First-principles data

- Ti3NiO6 in R3, rhombohedral, Co substituting for Ti (site 3 of 3), 1-in-12 replacement: LDA calculated widest gap near the Fermi level 0.287 eV, calculated gap between filled and empty levels 0.000 eV
- Ga3Al2P2As3 in R3m, rhombohedral: PBE calculated widest gap near the Fermi level 0.912 eV, calculated gap between filled and empty levels 0.912 eV
- TaNb2N3 in Cm: PBEsol (remark: doubtful) calculated widest gap near the Fermi level 0.546 eV, calculated gap between filled and empty levels 0.546 eV
- Cs3BiSbBr9 in P3m1, trigonal, neutral Br vacancy (next to 1 Sb), 28-atom simulation cell: HSE06@PBE (remark: doubtful) calculated widest gap near the Fermi level 1.270 eV